Formula & Symmetry & Functional & Interband contribution to ε_2 at 0.5 eV & Interband contribution to ε_2 at 0.75 eV & Interband contribution to ε_2 at 1 eV & Interband contribution to ε_2 at 1.25 eV & Interband contribution to ε_2 at 1.5 eV & Interband contribution to ε_2 at 2 eV \\
\hline
Be13Tb & Fm-3c & r2SCAN & 56 & 20 & 15 & 14 & 13 & 16 \\
CTe4Y5 & I4 & r²SCAN+rVV10 & 13 & 7.7 & 6.2 & 4.7 & 3.5 & 2.7 \\